## a free-standing (001) film of 6 cation layers cut from polar orthorhombic (Pca21) HfO2, polar axis c, with 1 NH3 taken up on each face per 26 Å² cell, faces named by its polarization as cut
HSE06 on r2SCAN+rVV10 geometries results
remark: not checked against measurements
E_rel of the parent crystal (reference: bulk monoclinic P21/c): 72.4 meV per cation

## free-standing ZrO₂ slab (parent phase: tetragonal P42/nmc, orientation: (001), cation layers: 6), indexed on a 3.6 × 3.6 × 5.2 Å cell, in-plane lattice relaxed, with areas as cut, bare
LDA on r2SCAN+rVV10 geometries results
remark: not checked against measurements
E_rel of the parent crystal (reference: bulk monoclinic P21/c): 54.7 meV per cation